DFT results

Zn on the Si site at the (110) twin boundary in MnP-type NiSi, 1.47 solute atoms per nm² by DFT-r2SCAN (remark: not checked against measurements) → segregation energy from the same sort of site in bulk NiSi (negative if bound) (most stable site) -0.35 eV